Calculated properties

crystal & symmetry & system & theory & remark & result \\
\hline
tetragonal SrVAlS4 (strontium vanadium aluminum sulfide) & P4/nbm & - & HSE06 & - & calculated bandgap 2.4 eV \\
trigonal intermetallic Nb10Pb7 & P-31m & -2.4% biaxial strain in the (0001) plane & r²SCAN & - & calculated bandgap 0.0 eV \\
tetragonal BaTiP2 (barium titanium phosphide) & P4/nmm & - & PET-OMat-S (machine-learned potential) & - & lowest Γ-point phonon frequency excluding acoustic modes (imaginary reported as negative) 53.06 cm^-1 \\
tetragonal ordered Hf0.5Zr0.5IrCoIn & P-4m2 & -0.8% biaxial strain in the (001) plane & LDA & doubtful & E_strain 0.308 meV atom⁻¹ \\